otherwise Cl-passivated Si(001)-(2×1) surface, band of the bend of SiH bonded to three Si (2 modes per cell) at the reacting site after the step H2Se(g) → SeH* + H* (at the two atoms of one dimer (bare Si and bare Si)), 2.4 nm² cell
functional: DFT-PBEsol
remark: the product may have lower forms
harmonic band position averaged over modes with intensities as weights: 576 cm⁻¹

Q³ α-cristobalite SiO2(101) surface (4.9 SiOH nm⁻²), band of the symmetric Si-O stretch of O bonded to two Si (mixed with the skeletal bend at Si bonded to C and three O; motion of the slab's own bonds; one mode per cell) at the reacting site after the step O-H* + Si(nPr)(OMe)3 → O-Si(nPr)(OMe)2* + MeOH, 1.6 nm² cell
functional: r2SCAN+rVV10
remark: such values missed their lab check in r2SCAN+rVV10; the product may have lower forms; less sure, as it couples to atoms that were held
harmonic wavenumber: 759 cm⁻¹